Simulation summary

* LiIr (P-6m2), orientation-averaged, single crystal, diffuse surface scattering (p = 0): PBEsol + a Boltzmann size-effect model (remark: not checked against measurements; its bulk resistivity comes from a calculation that missed its lab check) resistivity of a 5 nm wide square wire at 295 K 1370 μΩ-cm, resistivity of a 10 nm wide square wire at 295 K 839 μΩ-cm, resistivity of a 20 nm wide square wire at 295 K 581 μΩ-cm, resistivity of a 50 nm wide square wire at 295 K 438 μΩ-cm
* PdAl (P213), (001) top surface, current along [100], single crystal with fully diffuse surfaces: r2SCAN + a Boltzmann size-effect model (remark: not checked against measurements; its bulk resistivity comes from a calculation that missed its lab check; leaves out conduction by topological surface states) resistivity of a 5 nm wide square wire at 295 K 47.4 μΩ-cm, resistivity of a 10 nm wide square wire at 295 K 31.5 μΩ-cm, resistivity of a 20 nm wide square wire at 295 K 22.7 μΩ-cm
* ScCu2Si2 (I4/mmm), monocrystalline with (001) top facet, current flow along [100], zero surface specularity: r2SCAN + a Boltzmann size-effect model (remark: not checked against measurements; its bulk resistivity comes from a calculation that missed its lab check) resistivity of a 5 nm wide square wire at 295 K 47.8 μΩ-cm, resistivity of a 10 nm wide square wire at 295 K 28.5 μΩ-cm, resistivity of a 20 nm wide square wire at 295 K 18.6 μΩ-cm
* Ca2MgPd2 (Immm), orientation-averaged, single crystal, diffuse surface scattering (p = 0): RPBE + a Boltzmann size-effect model (remark: not checked against measurements; its bulk resistivity comes from a calculation that missed its lab check) resistivity of a 5 nm wide square wire at 295 K 37.3 μΩ-cm, resistivity of a 10 nm wide square wire at 295 K 22.1 μΩ-cm, resistivity of a 20 nm wide square wire at 295 K 14.3 μΩ-cm, resistivity of a 50 nm wide square wire at 295 K 9.58 μΩ-cm
* CaCu2Ge2 (I4/mmm), monocrystalline with (001) top facet, current flow in the plane of that facet and normal to [100], zero surface specularity: r2SCAN + a Boltzmann size-effect model (remark: not checked against measurements; its bulk resistivity comes from a calculation that missed its lab check) resistivity of a 5 nm wide square wire at 295 K 43.0 μΩ-cm, resistivity of a 10 nm wide square wire at 295 K 27.0 μΩ-cm, resistivity of a 20 nm wide square wire at 295 K 19.0 μΩ-cm
* B2 ScAg, monocrystalline with (001) top facet, current flow in the plane of that facet and normal to [100], zero surface specularity: r2SCAN + a Boltzmann size-effect model (remark: not checked against measurements; its bulk resistivity comes from a calculation that missed its lab check) resistivity of a 5 nm wide square wire at 295 K 29.7 μΩ-cm, resistivity of a 10 nm wide square wire at 295 K 24.4 μΩ-cm, resistivity of a 20 nm wide square wire at 295 K 21.7 μΩ-cm
* Au (Fm-3m), (001) top surface, current along [110], single crystal with fully diffuse surfaces: r2SCAN + a Boltzmann size-effect model (remark: not checked against measurements) resistivity of a 5 nm wide square wire at 295 K 14.8 μΩ-cm, resistivity of a 10 nm wide square wire at 295 K 9.33 μΩ-cm, resistivity of a 20 nm wide square wire at 295 K 6.29 μΩ-cm
* δ′-Al3Li (Pm-3m), monocrystalline with (110) top facet, current flow along [001], zero surface specularity: r2SCAN + a Boltzmann size-effect model (remark: not checked against measurements; its bulk resistivity comes from a calculation that missed its lab check) resistivity of a 5 nm wide square wire at 295 K 21.9 μΩ-cm, resistivity of a 10 nm wide square wire at 295 K 13.1 μΩ-cm, resistivity of a 20 nm wide square wire at 295 K 8.73 μΩ-cm
* elemental gallium (Cmcm), monocrystalline with (001) top facet, current flow along [100], zero surface specularity: r2SCAN + a Boltzmann size-effect model (remark: not checked against measurements; the lattice has imaginary phonons at 295 K in one or more functionals) resistivity of a 5 nm wide square wire at 295 K 23.7 μΩ-cm, resistivity of a 10 nm wide square wire at 295 K 18.2 μΩ-cm, resistivity of a 20 nm wide square wire at 295 K 15.3 μΩ-cm
* β′-AgZn (Pm-3m), averaged over orientations, single crystal with fully diffuse surfaces: PBEsol + a Boltzmann size-effect model (remark: not checked against measurements; its bulk resistivity comes from a calculation that missed its lab check) resistivity of a 5 nm wide square wire at 295 K 20.9 μΩ-cm, resistivity of a 10 nm wide square wire at 295 K 13.0 μΩ-cm, resistivity of a 20 nm wide square wire at 295 K 8.99 μΩ-cm, resistivity of a 50 nm wide square wire at 295 K 6.62 μΩ-cm
* Li2AuGa (F-43m), orientation-averaged, single crystal, diffuse surface scattering (p = 0): PBEsol + a Boltzmann size-effect model (remark: not checked against measurements; its bulk resistivity comes from a calculation that missed its lab check) resistivity of a 5 nm wide square wire at 295 K 25.2 μΩ-cm, resistivity of a 10 nm wide square wire at 295 K 16.5 μΩ-cm, resistivity of a 20 nm wide square wire at 295 K 12.2 μΩ-cm, resistivity of a 50 nm wide square wire at 295 K 9.67 μΩ-cm
* cubic rhodium monosilicide (P213), monocrystalline with (111) top facet, current flow in the plane of that facet and normal to [10-1], zero surface specularity: r2SCAN + a Boltzmann size-effect model (remark: not checked against measurements; its bulk resistivity comes from a calculation that missed its lab check; leaves out conduction by topological surface states) resistivity of a 5 nm wide square wire at 295 K 225 μΩ-cm, resistivity of a 10 nm wide square wire at 295 K 146 μΩ-cm, resistivity of a 20 nm wide square wire at 295 K 105 μΩ-cm
* cubic Laves phase TiCr2, orientation-averaged, single crystal, diffuse surface scattering (p = 0): RPBE + a Boltzmann size-effect model (remark: not checked against measurements; its bulk resistivity comes from a calculation that missed its lab check) resistivity of a 5 nm wide square wire at 295 K 43.0 μΩ-cm, resistivity of a 10 nm wide square wire at 295 K 29.4 μΩ-cm, resistivity of a 20 nm wide square wire at 295 K 22.6 μΩ-cm, resistivity of a 50 nm wide square wire at 295 K 18.5 μΩ-cm
* L12 HfRh3, monocrystalline with (110) top facet, current flow along [001], zero surface specularity: r2SCAN + a Boltzmann size-effect model (remark: not checked against measurements; its bulk resistivity comes from a calculation that missed its lab check) resistivity of a 5 nm wide square wire at 295 K 23.8 μΩ-cm, resistivity of a 10 nm wide square wire at 295 K 17.6 μΩ-cm, resistivity of a 20 nm wide square wire at 295 K 14.4 μΩ-cm
* η2-CuAl (C2/m), (110) top surface, current along [1-10], single crystal with fully diffuse surfaces: r2SCAN + a Boltzmann size-effect model (remark: not checked against measurements; its bulk resistivity comes from a calculation that missed its lab check) resistivity of a 5 nm wide square wire at 295 K 34.7 μΩ-cm, resistivity of a 10 nm wide square wire at 295 K 20.6 μΩ-cm, resistivity of a 20 nm wide square wire at 295 K 13.1 μΩ-cm
* NbPd2 (Immm), orientation-averaged, single crystal, diffuse surface scattering (p = 0): RPBE + a Boltzmann size-effect model (remark: not checked against measurements; its bulk resistivity comes from a calculation that missed its lab check) resistivity of a 5 nm wide square wire at 295 K 36.9 μΩ-cm, resistivity of a 10 nm wide square wire at 295 K 25.9 μΩ-cm, resistivity of a 20 nm wide square wire at 295 K 20.4 μΩ-cm, resistivity of a 50 nm wide square wire at 295 K 17.2 μΩ-cm